Simulation summary

Compound & System & Functional & Remark & Quadrupole coupling C_Q of ¹⁷O [MHz] \\
\hline
amorphous InGaZnO4 (cooled at 3 K/ps) & O atom (bonded to 3 Ga; 2.80 Å from the defect) at an O vacancy holding one H (charge +1; as H on metal; the missing O was bonded to 2 Ga and 2 Zn; nearest metals Zn at 1.6 Å, Zn at 2.2 Å, Ga at 2.3 Å, Ga at 2.6 Å and Ga at 3.5 Å) & LAK on r²SCAN geometries & such values missed their lab check; a learned potential made the glass & 5.72 \\